| Formula | Space group | Functional | Crystal density [g/cm³] | Average nearest-neighbor distance [angstrom] | a [angstrom] | Lattice constant b [angstrom] | c [angstrom] | ⟨d⟩ from the In site to its 4 NNs [angstrom] |
|---|---|---|---|---|---|---|---|---|
| Ga2In2TeS3Se2 | P1 | HSE06 | 4.508 | 2.360 | 6.886 | 6.927 | 7.073 | 2.586 |